Computed values

We ran DD-PBE0 on HSE06 geometries on the Y–Y complex (Y(Zr)–Y(Zr)) in hafnium zirconate (HfZrO4) (Pc) (polar orthorhombic phase, Hf and Zr in alternate (001) planes, charge -1, spin 1/2, about C1 symmetry, nucleus: Hf with 7 O at 2.05 to 2.21 Å, 2.17 Å from the atom with the most spin) (remark: this charge is never the stable one) and found that its Voronoi spin population of the atom is -0.015 electrons.
We ran DD-PBE0 on HSE06 geometries on the C–Mg complex (C(O)–Mg(Hf)) in baddeleyite-type hafnium(IV) oxide (charge 0, spin 1, on the O site with 3 Hf at a mean 2.08 Å, about C1 symmetry, nucleus: Hf with 6 O at 2.09 to 2.18 Å and 1 C at 2.34 Å, 2.34 Å from the atom with the most spin) (remark: the ground state is unsure) and found that its Voronoi spin population of the atom is 0.082 electrons.
When the Ga–Mg complex (Ga(Si)–Mg(Si)) in 4H-carborundum (4H polytype, charge 0, spin 3/2, on the hexagonal site of Si and the quasi-cubic site of Si, about Cs symmetry, nucleus: Si with 4 C at 1.86 to 1.88 Å, 3.89 Å from the atom with the most spin, mean of 2 alike) is calculated with HSE06 hybrid DFT, the Voronoi spin population of the atom is 0.007 electrons, the atomic s spin population ρs (PAW sphere) is -0.003 electrons, the Np↑ − Np↓ in the atom's PAW sphere is -0.005 electrons and the integrated d spin density inside the atomic PAW sphere is 0.011 electrons.
We ran DD-PBE0 on HSE06 geometries on Bi on Si's site next to a vacancy of Si in diamond cubic Si (Fd-3m) (charge -1, spin 1, about C3v symmetry, nucleus: Bi with 3 Si at 2.71 Å, part of the defect, 3.27 Å from the atom with the most spin) and found that its Voronoi spin population of the atom is 0.017 electrons.
When the Cl–Nb complex (Cl(O)–Nb(Zr)) in monoclinic zirconium(IV) oxide (P2_1/c) (charge +1, spin 1/2, on the O site with 3 Zr at a mean 2.09 Å, about C1 symmetry, nucleus: Nb with 6 O at 2.03 to 2.20 Å and 1 Cl at 2.37 Å, part of the defect and with the most spin) is calculated with HSE06 hybrid DFT, the Voronoi spin population of the atom is 0.740 electrons, the atomic s spin population ρs (PAW sphere) is 0.005 electrons, the Np↑ − Np↓ in the atom's PAW sphere is 0.007 electrons and the integrated d spin density inside the atomic PAW sphere is 0.717 electrons.